Rh6La2B(110) surface in Fm-3m, outermost layer 4 Rh, subsurface La2Rh2B and, on the other side, outermost layer La2Rh2B, subsurface 4 Rh by r²SCAN → avg. surface energy γ_s 1.81 J m⁻², mean direction-averaged surface stress (tensile positive) 1.2 N/m
Ti5NbC5 in C2/m, (001) surface, ending in Ti over TiC and, on the other side, ending in TiC over C by r²SCAN → avg. surface energy γ_s 2.63 J m⁻², mean direction-averaged surface stress (tensile positive) 1.0 N/m
Al8Au4SrSi(001) surface in P4mm, outermost layer Sr, subsurface Si and, on the other side, outermost layer Au, subsurface 2 Al, Au, 2 Al, Au and 2 Al by r²SCAN → avg. surface energy γ_s 1.13 J m⁻², mean direction-averaged surface stress (tensile positive) 0.1 N/m
CaLa2Se4 in I-42d, (001) surface, ending in half a plane of Ca over 2 Se by r²SCAN+rVV10 → avg. surface energy γ_s 0.84 J m⁻², filled surface-state level above E_v 0.49 eV, offset of the empty surface band minimum below the bulk CBM 0.15 eV, mean direction-averaged surface stress (tensile positive) 0.2 N/m
Sc2IrPt in P4/mmm, (001) surface, ending in Sc over Ir and, on the other side, ending in Pt over Sc by r²SCAN → avg. surface energy γ_s 2.09 J m⁻², mean direction-averaged surface stress (tensile positive) 1.3 N/m
Pt5Ca(10-11) surface in P6/mmm, outermost layer Pt, subsurface Pt and CaPt2 and, on the other side, outermost layer Pt, subsurface CaPt2 by r²SCAN → avg. surface energy γ_s 1.80 J m⁻², mean direction-averaged surface stress (tensile positive) 1.7 N/m
Ti2ScN3(011) surface in Immm, outermost layer Sc, subsurface N and, on the other side, outermost layer N, subsurface Ti, N and Ti by r²SCAN → avg. surface energy γ_s 2.60 J m⁻², mean direction-averaged surface stress (tensile positive) 1.5 N/m
Bi2Cu2O2TeSe in P4mm, (101) surface, ending in Bi over O and, on the other side, ending in Bi over Cu by r²SCAN → avg. surface energy γ_s 0.42 J m⁻², mean direction-averaged surface stress (tensile positive) 0.2 N/m
Ag2HgGeTeSe3 in Cm, (001) surface, ending in half a plane of Ag over 2 Se and, on the other side, ending in half a plane of Ag over Te by r²SCAN+rVV10 → avg. surface energy γ_s 0.35 J m⁻², mean direction-averaged surface stress (tensile positive) 0.1 N/m
Sc9Te2(001) surface in Cmc2_1, outermost layer Sc, subsurface ScTe2, 2 Sc, Sc, Sc, 2 Sc and Sc by r²SCAN → avg. surface energy γ_s 0.91 J m⁻², mean direction-averaged surface stress (tensile positive) 0.3 N/m
Cu4TiSc(100) surface in P4/mmm, outermost layer ScCu2, subsurface TiCu2 and, on the other side, outermost layer TiCu2, subsurface ScCu2 by r²SCAN → avg. surface energy γ_s 2.10 J m⁻², mean direction-averaged surface stress (tensile positive) 1.1 N/m
Ag2TeSe3(13-2) surface in Cc, outermost layer Ag2TeSe3, subsurface Ag2TeSe3 by r²SCAN+rVV10 → avg. surface energy γ_s 0.47 J m⁻², mean direction-averaged surface stress (tensile positive) 0.9 N/m